First-principles data

- clean monoclinic WO3(001), ordered monolayer of the thiol C11H25NS (R-SH → RS* + H*, R = 11-aminoundecyl, H* on a surface anion), 1.84 molecules per square nanometre, with 1 in the computational cell: rev-vdW-DF2 (remark: protons moved, so the layer isn't quite the equation's product) number of gauche bonds in the tails 0 per cell, mean number of bonds to the surface 1 per molecule, bond length from the molecule's S to the surface's W 2.81 Å
- unmodified NiAl (110) surface, ordered monolayer of the sulfonic acid C8H18O3S (R-SO3H → RSO3* + ½ H2, R = octyl), 3.46 molecules per square nanometre, with 2 in the computational cell: rev-vdW-DF2 number of gauche bonds in the tails 0 per cell, mean number of bonds to the surface 2 per molecule, mean bond length from the molecule's O to the surface's Al 1.92 Å
- pristine Rh(111), ordered monolayer of the phosphonic acid C12H27O3P (R-PO(OH)2 → RPO3* + H2, R = dodecyl), 4.02 molecules per square nanometre, with 1 in the computational cell: rev-vdW-DF2 number of gauche bonds in the tails 0 per cell, mean number of bonds to the surface 3 per molecule, mean bond length from the molecule's O to the surface's Rh 2.04 Å
- clean monoclinic HfO2(-111), ordered monolayer of the carboxylic acid C7H5F9O2 (R-COOH → RCOO* + H*, R = 1H,1H,2H,2H-perfluorohexyl, H* on a surface anion), 2.29 molecules per square nanometre, with 1 in the computational cell: rev-vdW-DF2 number of gauche bonds in the tails 0 per cell, mean number of bonds to the surface 2 per molecule, mean bond length from the molecule's O to the surface's Hf 2.20 Å
- wurtzite ZnO, clean (10-10) surface, ordered monolayer of the sulfonic acid C10H5F17O3S (R-SO3H → RSO3* + H*, R = 1H,1H,2H,2H-perfluorodecyl, H* on a surface anion), 2.98 molecules per square nanometre, with 1 in the computational cell: rev-vdW-DF2 number of gauche bonds in the tails 0 per cell, mean number of bonds to the surface 2 per molecule, mean bond length from the molecule's O to the surface's Zn 2.02 Å
- bare rutile TiO2(110), ordered monolayer of the carboxylic acid C13H26O2 (R-COOH → RCOO* + H*, R = dodecyl, H* on a surface anion), 2.61 molecules per nm², 1 per cell: rev-vdW-DF2 (remark: sensitive to the slab's thickness) number of gauche bonds in the tails 0 per cell, mean number of bonds to the surface 2 per molecule, mean bond length from the molecule's O to the surface's Ti 2.07 Å
- bare Au(111), ordered monolayer of the phosphonic acid C18H39O3P (R-PO(OH)2 → RPO3* + H2, R = octadecyl), 4.58 molecules per nm², 1 per cell: rev-vdW-DF2 (remark: without the herringbone reconstruction) number of gauche bonds in the tails 0 per cell, mean number of bonds to the surface 3 per molecule, mean bond length from the molecule's O to the surface's Au 2.14 Å
- clean monoclinic ZrO2(001), ordered monolayer of the phosphonic acid C12H27O3P (R-PO(OH)2 → RPO3H* + H*, R = dodecyl, H* on a surface anion), 2.48 molecules per square nanometre, with 2 in the computational cell: rev-vdW-DF2 (remark: protons moved, so the layer isn't quite the equation's product; includes a rearrangement of the surface) number of gauche bonds in the tails 0 per cell, mean number of bonds to the surface 4.5 per molecule, mean bond length from the molecule's O to the surface's Zr 2.34 Å